low-density a-InGaZnO<sub>4</sub> model with ρ = 5.53 g·cm⁻³, O atom (neighbours Ga at 1.85 Å (which has 4 O), In at 2.07 Å (4 O), In at 2.16 Å (5 O); 2.84 Å from the defect) at an O vacancy (charge +2; the missing O was bonded to 1 In, 1 Ga and 1 Zn; nearest metals Ga at 1.8 Å, Zn at 1.8 Å, In at 2.2 Å, Zn at 2.8 Å and Zn at 3.3 Å), spectral broadening 1 eV, measured ZnO peak used as the energy calibration standard by LAK with a full core hole on r2SCAN geometries (remark: such values missed their lab check; a learned potential made the glass) → O K-edge absorption onset at a cross section of 0.25 Mb 531.20 eV, centroid energy of the O K-edge absorption spectrum between 528 and 548 eV 538.55 eV, O K-edge XANES peak energy (peak 1 of 4) 532.7 eV, O K-edge XAS peak position (peak 2 of 4) 537.7 eV, O K-edge photoabsorption peak location (no. 3 of 4) 540.5 eV, energy position of peak 4 of 4 in the O K-edge X-ray absorption near-edge structure 544.5 eV